According to rev-vdW-DF2, the reaction IrCp(CO)2* → Ir(cyclo[CCHCHCHCH])(CO)2* + H* on Ir(111) precovered with 1.2 (Cp) per nm² (supercell area of 1.61 nm²) (remark: this method missed its lab check on clean surfaces' barriers; an adsorbate's ring lies on the surface, and has nearly left its metal) has an activation energy (E_a) relative to the adsorbed reactant state of 0.74 eV. At the rev-vdW-DF2 level, the reaction CHNH* → CH* + NH* on the Al/Ni termination of NiAl(110) precovered by Al(CH3) at 5.3 per nm² (supercell area of 0.94 nm²) (remark: this method missed its lab check on clean surfaces' barriers) shows an activation energy (E_a) relative to the adsorbed reactant state of 1.27 eV and a ΔE_TS relative to the clean surface (gas-phase reference for both) of 0.45 eV. At the r2SCAN+rVV10//rev-vdW-DF2 level, the surface reaction SiH2Cl2(ads) → SiHCl2(ads) + H(ads) on ScSi(010) with mixed Sc/Si termination (c < a < b) (remark: the same calculation in rev-vdW-DF2 missed its lab check; a much lower path may exist; it probably has a faster way to split; DFT didn't follow the whole path; a reactant or product has no intact minimum) shows an activation energy (E_a) relative to the adsorbed reactant state of 1.72 eV and an apparent activation energy relative to the gas-phase reactant of -0.66 eV. According to RPBE//rev-vdW-DF2, the Si2H6* → 2 SiH3* reaction on silicon-terminated NiSi2(111) carrying a 7.8 nm⁻² CO precoverage (supercell area of 1.15 nm²) (remark: the surface itself rearranges; the layer rearranges into a lower form than its reference; the layer has a lower arrangement that the search missed; counts from the reactant's rearranged layer; the top may be too high, as its layer is in a higher form than the reactant's; the layer is metastable; the reactant is unbound in this method, so this means little) has an activation energy (E_a) relative to the adsorbed reactant state of 1.71 eV. According to RPBE//rev-vdW-DF2, the reaction AlCpCl2* → AlCpCl* + Cl* on Al/Cu-terminated η2-CuAl(001) (axes b < c < a) has an activation energy (E_a) relative to the adsorbed reactant state of 0.10 eV and an apparent activation energy relative to the gas-phase reactant of -0.87 eV. At the optB88-vdW//rev-vdW-DF2 level, OH* + * → H* + O* on Co/Si-terminated CoSi2(110), with * a surface site (remark: the same calculation in rev-vdW-DF2 missed its lab check) shows an activation energy (E_a) relative to the adsorbed reactant state of 0.85 eV. According to r2SCAN+rVV10//rev-vdW-DF2, the reaction Al(CH3)2Cl* → Al(CH3)Cl* + CH3* on Al-terminated γ-TiAl(110) precovered with 17.5 F per nm² (supercell area of 1.37 nm²) (remark: the same calculation in rev-vdW-DF2 missed its lab check on clean surfaces' barriers; the surface itself rearranges; the layer has a lower arrangement that the search missed; the barrier may be too high, as the path starts above the reactants' lowest state; the search may have missed a lower arrangement of the layer; may include a further rebuilding of the surface; DFT didn't follow the whole path; the slab's lower magnetic state isn't used) has an activation energy (E_a) relative to the adsorbed reactant state of 1.17 eV. At the r2SCAN+rVV10//rev-vdW-DF2 level, H2O2* dissociation to 2 OH* on the Rh(111) surface covered with 9.9 CO per nm² (supercell area of 1.01 nm²) (remark: the same calculation in rev-vdW-DF2 missed its lab check on clean surfaces' barriers; the slab's lower magnetic state isn't used) shows an activation energy (E_a) relative to the adsorbed reactant state of 0.12 eV and a reverse barrier height, E_b,rev, from products at infinite separation on the surface of 2.73 eV. At the r2SCAN+rVV10//rev-vdW-DF2 level, the reaction Hf(NH2)CpCl3* → HfCp(NH)Cl3* + H* on Hf/N-terminated HfN(100) (remark: the same calculation in rev-vdW-DF2 missed its lab check) shows an activation energy (E_a) relative to the adsorbed reactant state of 1.00 eV. According to rev-vdW-DF2, SiClCH3(ads) → CH3(ads) + SiCl(ads) on Mo/Si-terminated t-MoSi2(110) (remark: this method missed its lab check) has an activation energy (E_a) relative to the adsorbed reactant state of 0.97 eV. At the RPBE//rev-vdW-DF2 level, the reaction Pt(CH3C(O)CHC(CH2)O)(acac)* → Pt(acac)* + CH3C(O)CHC(CH2)O* on Si-terminated PtSi(011) (axes b < a < c) (acac: acetylacetonate) shows an activation energy (E_a) relative to the adsorbed reactant state of 0.29 eV. According to rev-vdW-DF2, the reaction C2H5* → CH3CH* + H* on Al-terminated Al3Ti(110) precovered with 10.7 C per nm² (1.4 nm² cell) (remark: this method missed its lab check on clean surfaces' barriers; the surface itself rearranges; the layer rearranges into a lower form than its reference; the layer has a lower arrangement that the search missed; the barrier may be too high, as the path starts above the reactants' lowest state; counts from the reactant's rearranged layer; the top may be too high, as its layer is in a higher form than the reactant's; may include a further rebuilding of the surface) has an activation energy (E_a) relative to the adsorbed reactant state of 1.87 eV. According to r2SCAN+rVV10//rev-vdW-DF2, ring ligand loss from adsorbed Ni(cyclo[CCHCHCHCH]) to give Ni* and cyclo[CCHCHCHCH]* on the Al termination of Ni2Al3(10-11) (remark: the same calculation in rev-vdW-DF2 missed its lab check; the saddle is mainly another motion than the bond's breaking) has an activation energy (E_a) relative to the adsorbed reactant state of 1.75 eV. At the optB88-vdW//rev-vdW-DF2 level, the reaction CHCCHCHCHC* → CCHCHCHCC* + H* on Al/Ru-terminated RuAl(110) (remark: the same calculation in rev-vdW-DF2 missed its lab check) shows an activation energy (E_a) relative to the adsorbed reactant state of 0.93 eV. According to r2SCAN+rVV10//rev-vdW-DF2, the surface reaction CH2CHCHC(a) → CHCHCHC(a) + H(a) on the Si termination of HfSi(210) (unit cell axes b < c < a) (remark: the same calculation in rev-vdW-DF2 missed its lab check) has an activation energy (E_a) relative to the adsorbed reactant state of 1.04 eV. At the optB88-vdW//rev-vdW-DF2 level, the reaction Ti(CH3C(CH3)O)* → Ti* + CH3C(CH3)O* on Si/Ti-terminated Ti5Si3(0001) (remark: the same calculation in rev-vdW-DF2 missed its lab check) shows an activation energy (E_a) relative to the adsorbed reactant state of 0.56 eV. According to RPBE//rev-vdW-DF2, CF2CCHCCF* dissociating to CCCHCCF2* + F* on Al/Cu-terminated θ-CuAl2(101) (remark: the surface itself rearranges) has an activation energy (E_a) relative to the adsorbed reactant state of 0.76 eV and an apparent activation energy relative to the gas-phase reactant of -1.75 eV. According to optB88-vdW//rev-vdW-DF2, the reaction AlH2(EtCp)* → AlH2* + (EtCp)* on Al/Co-terminated CoAl(110) (remark: the same calculation in rev-vdW-DF2 missed its lab check; an adsorbate's ring lies on the surface, and has nearly left its metal; the saddle has no imaginary mode on a rigid slab) has an activation energy (E_a) relative to the adsorbed reactant state of 0.58 eV. At the optB88-vdW//rev-vdW-DF2 level, Si2Cl6* → SiCl2SiCl3* + Cl* on Ni/Si-terminated NiSi(111) with 1.9 (EtCp) per nm² already adsorbed (supercell area of 1.54 nm²) (remark: the same calculation in rev-vdW-DF2 missed its lab check on clean surfaces' barriers; the barrier may be too low, as DFT didn't follow the whole path) shows an activation energy (E_a) relative to the adsorbed reactant state of 0.57 eV and an apparent activation energy relative to the gas-phase reactant of -0.27 eV. At the optB88-vdW//rev-vdW-DF2 level, the dissociation of adsorbed Si2Cl6 into adsorbed SiCl2SiCl3 and Cl on the Si-terminated C54-TiSi2(111) surface precovered with 1.7 C6H6/nm² (supercell area of 1.82 nm²) (remark: the same calculation in rev-vdW-DF2 missed its lab check on clean surfaces' barriers) shows an activation energy (E_a) relative to the adsorbed reactant state of 0.37 eV and an apparent activation energy relative to the gas-phase reactant of -0.62 eV. At the RPBE//rev-vdW-DF2 level, the reaction Zr(C2H5)Cl3* → ZrCl3* + C2H5* on Al-terminated D023-ZrAl3(110) shows an activation energy (E_a) relative to the adsorbed reactant state of 0.44 eV. At the RPBE//rev-vdW-DF2 level, the cyclo[CH(SiH2)CHCHCHCH](a) → Cp(a) + SiH2(a) step on a Mo5Si3(110) slab with Si termination shows an activation energy (E_a) relative to the adsorbed reactant state of 0.98 eV. At the rev-vdW-DF2 level, the reaction Ru(CH3)Cp(CO)2* → Ru(CH2)Cp(CO)2* + H* on Ru(0001) precovered with 7.5 CO per nm² (supercell area of 1.59 nm²) (remark: this method missed its lab check on clean surfaces' barriers) shows an activation energy (E_a) relative to the adsorbed reactant state of 0.36 eV, an apparent activation energy relative to the gas-phase reactant of -2.18 eV and a ΔE_TS relative to the clean surface (gas-phase reference for both) of 0.34 eV. At the r2SCAN+rVV10//rev-vdW-DF2 level, CH4* ⟶ CH3* + H* on a 7.8 nm⁻² CH3-precovered, Si-terminated NbSi2(10-12) surface (supercell area of 1.53 nm²) (remark: the same calculation in rev-vdW-DF2 missed its lab check on clean surfaces' barriers; the surface itself rearranges; may include a further rebuilding of the surface) shows an activation energy (E_a) relative to the adsorbed reactant state of 1.31 eV, an apparent activation energy relative to the gas-phase reactant of 1.16 eV and a ΔE_TS relative to the clean surface (gas-phase reference for both) of 0.31 eV. According to r2SCAN+rVV10//rev-vdW-DF2, surface Si3H8 splitting into SiH3SiH2 and SiH3, all adsorbed, on Co/Si-terminated CoSi(100) precovered with 1.9 C5H5 (Cp) per nm² (supercell area of 1.56 nm²) (remark: the same calculation in rev-vdW-DF2 missed its lab check on clean surfaces' barriers; an adsorbate has partly split; an adsorbed state may be short-lived; it may split as it lands; the slab's lower magnetic state isn't used) has an activation energy (E_a) relative to the adsorbed reactant state of 0.50 eV. According to rev-vdW-DF2, the SiH3–Cl bond-breaking step SiH3Cl* → SiH3* + Cl* on Si-terminated Mo3Si(110) with 3.0 CO nm⁻² preadsorbed (supercell area of 1.35 nm²) (remark: this method missed its lab check on clean surfaces' barriers) has an activation energy (E_a) relative to the adsorbed reactant state of 0.23 eV, a reverse barrier height, E_b,rev, from products at infinite separation on the surface of 0.22 eV, an apparent activation energy relative to the gas-phase reactant of -1.29 eV and a ΔE_TS relative to the clean surface (gas-phase reference for both) of 0.07 eV. At the optB88-vdW//rev-vdW-DF2 level, the step 1,3-cyclohexadiene* → cyclo[CH2CHCHCHCHCH]* + H* on Mo(110) bearing a precoverage of 3.6 PF3 per nm² (1.12 nm² cell, chd: 1,3-cyclohexadiene) (remark: the same calculation in rev-vdW-DF2 missed its lab check on clean surfaces' barriers) shows an activation energy (E_a) relative to the adsorbed reactant state of 0.23 eV and a ΔE_TS relative to the clean surface (gas-phase reference for both) of -0.17 eV. At the rev-vdW-DF2 level, SiHCl3* → SiCl3* + H* on CsCl-type RuSi(110), Ru/Si termination, 6.2 CO per nm² precoverage (supercell area of 0.97 nm²) (remark: this method missed its lab check on clean surfaces' barriers; DFT didn't follow the whole path) shows an activation energy (E_a) relative to the adsorbed reactant state of 0.29 eV and an apparent activation energy relative to the gas-phase reactant of -0.19 eV.